Simulation summary

diamond-cubic Ge (space group Fd-3m), indium–antimony defect pair (In<sub>Ge</sub>–Sb<sub>Ge</sub>), at the measured lattice, charge 0 by r²SCAN -> average net Bader charge of 3 germanium atoms at a distance of 3.2 Å from the defect centre -0.12 e, average net Bader charge of 3 germanium atoms at a distance of 3.3 Å from the defect centre 0.00 e, average net Bader charge of 2 germanium atoms at a distance of 4.2 Å from the defect centre 0.00 e, average net Bader charge of 3 germanium atoms at a distance of 5.0 Å from the defect centre 0.00 e, average net Bader charge of 3 germanium atoms at a distance of 5.2 Å from the defect centre 0.01 e